Formula, Symmetry, System, Method, Remark, Result
amorphous HfO₂ surface bearing 6.7 OH groups per nm², -, "dichlorobis(cyclopentadienyl)hafnium adsorbed on a full inhibitor layer of aniline (bound by aniline + OH* → C6H6N* + H2O; 4.2 per nm²), less one molecule per cell,, 1.19 nm² cell, gas at 10 Pa", transition-state theory on optB88-vdW//r2SCAN+rVV10, not checked against measurements; one patch of a glass that a learned potential made; with estimated vibrations, "log10 of the equilibrium fractional coverage by the intact molecule, ignoring reactions (250 °C) -4.0"
bare non-crystalline InGaZnO₄, -, "surface Ga atom (bonded to 3 O, and to W of the adsorbate; 1.8 Å below the adsorbate-free surface's top heavy atom) beside intact adsorbed W(CO)6, coverage 0.86 per nm²", PBEsol ΔSCF on r2SCAN+rVV10 geometries, "its lab check passed, but had no case like this; one small patch, and a learned potential made the glass; its calibration, in a metal, may not carry over; a bond of the surface opens", "core-level Ga 2p3/2 binding energy (from the vacuum level of the adsorbate-free surface, calibrated to one measured line) 1122.78 eV"
CH₃CCHCCH₃* dissociation into CH₃CCH* and CH₃C* on the Al/Ni-terminated NiAl(110) surface, -, -, RPBE//rev-vdW-DF2, -, activation barrier from the adsorbed reactant 0.70 eV
aluminum nitride (AlN), -, "germanium at the aluminum position, charge -1, no free-carrier scattering, averaged over directions", PBEsol (partly with r2SCAN force constants) + T-matrix and Boltzmann transport, the same calculation in r2SCAN missed its lab check on dopants that give free carriers; the defect's scattering is probably a little low, threshold defect concentration (lowering the lattice thermal conductivity at 300 K by 10%) 2e+18 cm⁻³; threshold defect concentration (lowering the lattice thermal conductivity at 300 K by 50%) 3.4e+19 cm⁻³
PbPt2O4, P-1, "r2SCAN structure, axes a < b < c", HSE06 + Boltzmann transport with a constant mean free path, not checked against measurements, "transverse orbital magnetoresistance Δρ/ρ (averaged over three axes, with field times mean free path at 100 T nm) 1.8 %; transverse orbital magnetoresistance Δρ/ρ (averaged over three axes, with field times mean free path at 1000 T nm) 41 %; longitudinal orbital magnetoresistance Δρ/ρ (averaged over three axes, with field times mean free path at 100 T nm) 0.83 %; longitudinal orbital magnetoresistance Δρ/ρ (averaged over three axes, with field times mean free path at 1000 T nm) 19 %"
amorphous SiO₂ with 4.1 Si-CH₃ groups/nm², -, "reaction HfCl4 → HfCl3* + Cl*, 1.45 nm² cell", rev-vdW-DF2//r2SCAN+rVV10, r2SCAN+rVV10 missed its lab check on barriers; an unconfirmed saddle; may include the release of crowding strain; one patch of a glass that a learned potential made; the slab may have a lower form, activation barrier (from the adsorbed state) 1.77 eV; transition-state energy (relative to the separated reactants) 1.01 eV
"freestanding (010)-oriented ZrO₂ thin film 6 cation layers thick, cut from the ferroelectric orthorhombic Pca2_1 phase", -, "polar axis c, with 1 H2O taken up on each face per 27 Å² cell", LDA on r2SCAN+rVV10 geometries, the same calculation in r2SCAN+rVV10 missed its lab check, "surface energy (mean of both faces, relative to the crystal and free H2O at 0 K) 0.7 J/m2; energy change from the bare film (per H2O taken up, negative if favorable) -2.130 eV"
4H-SiC, P63mc, "Ti on Si's site, 4H polytype, charge -1, spin 1/2, on the quasi-cubic site of Si, about C1 symmetry, nucleus: Si with 4 C at 1.84 to 1.90 Å, 3.18 Å from the atom with the most spin, the higher in isotropic coupling's size of 2 such", DD-PBE0 on HSE06 geometries, not fully relaxed; sensitive to the k-mesh, net spin on the atom (in its Voronoi cell) 0.017 electrons
Al₂Pd, #225, "(001) top surface, current in that plane and perpendicular to [110], single crystal with fully diffuse surfaces", r2SCAN + a Boltzmann size-effect model, not checked against measurements; its bulk resistivity comes from a calculation that missed its lab check, square-wire resistivity at 295 K (5 nm wide) 23.1 μΩ cm; square-wire resistivity at 295 K (10 nm wide) 14.4 μΩ cm; square-wire resistivity at 295 K (20 nm wide) 10.0 μΩ cm
oxygen vacancy (V_O) in amorphous indium gallium zinc oxide with In:Ga:Zn = 1:2:1, -, 171-atom sample no. 5, r2SCAN + transition-state theory, a learned potential made the glass; not checked against measurements; corrected for the glass's own relaxation, "log10 of the defect's diffusivity in cm²/s (at 100 °C, Fermi level at the conduction band minimum, with trapping at charge 0) -23.0; log10 of the defect's diffusivity in cm²/s (at 200 °C, Fermi level at the conduction band minimum, with trapping at charge 0) -18.4; log10 of the defect's diffusivity in cm²/s (at 300 °C, Fermi level at the conduction band minimum, with trapping at charge 0) -15.4; log10 of the defect's diffusivity in cm²/s (at 400 °C, Fermi level at the conduction band minimum, with trapping at charge 0) -13.3"
amorphous In-Zn-O with In:Zn = 1:5, -, nearest metal to an H on metal at an O vacancy holding one H (charge +1), r2SCAN ΔSCF, not checked against measurements; a learned potential made the glass; some sites include a lasting rearrangement of the glass, scatter (1σ) of the core-level Zn 2p binding-energy shift (over 5 sites where that is Zn) 0.17 eV
the gas-phase silylation Ru(C2H5)Cp(CO)2 + SiH4 → Ru(C2H5)(SiH3)(CO)2 + CpH, -, -, ωB97X-D3(BJ), -, Ru-C distance (reacting bond in the first reactant) 2.25 Å; Ru-C Mayer bond order (reacting bond in the first reactant) 1.82; Hirshfeld charge on the Ru in the first reactant 0.33 e; H-Si distance (reacting bond in the second reactant) 1.48 Å; H-Si Mayer bond order (reacting bond in the second reactant) 0.96